Simulation summary

hydroxylated monoclinic HfO2(-111), with 2.3 terminal OH and 2.3 bridging OH per nm², surface Hf atom (bonded to 6 O, and to C of the adsorbate; 1.6 Å below the adsorbate-free surface's top heavy atom) beside intact adsorbed hexafluorobutadiene, coverage 0.76 per nm² | r2SCAN ΔSCF on r2SCAN+rVV10 geometries (remark: its lab check passed, but had no case like this; its calibration, in a metal, may not carry over; a bond of the surface opens; less sure for a transition metal in a compound) | core-level Hf 4f7/2 binding energy (from the vacuum level of the adsorbate-free surface, calibrated to one measured line): 21.03 eV